Calculations on rhombohedral BiRhO3 [R-3, no. 148] with HSE06+D3 yield an energy of formation of -0.95 eV/atom.
Calculations on a (001)-oriented triclinic Be8Ge8BiP15 surface [P1, no. 1] with DFT (r2SCAN) (remark: may be polar) yield a surface energy of 0.98 J/m2.
Calculations on CsHfTa16Bi2 [P4mm] with r2SCAN+rVV10 yield a shear modulus of 44 GPa and a Young's modulus of 118 GPa.
With hybrid DFT (HSE06), we obtain for orthorhombic barium tetratitanate [Pmmn, no. 59] a calculated band gap of 4.44 eV. Experimentally, it has a band gap of 3.7 eV.
With DFT (r2SCAN), we obtain for orthorhombic ordered Rb0.5K0.5TaTeO6 [Imm2, no. 44] a volume of 15.1 Å³/atom.
Calculations on tetragonal Ti6C2N [P4_2/mnm, no. 136] with DFT (r2SCAN) yield an energy of formation of -0.99 eV/atom.
With DFT (r2SCAN), we obtain for monoclinic Zr4VN [C2/c, no. 15] a density of 6.38 g/cm³, an energy above competing phases of 122 meV/atom, a cohesive energy of 5.93 eV/atom and a states at Fermi level of 0.53 per eV per atom.
With r2SCAN+rVV10, we obtain for rhombohedral Sb2TeSe2 [R3m, no. 160] an energy of formation of -0.23 eV/atom.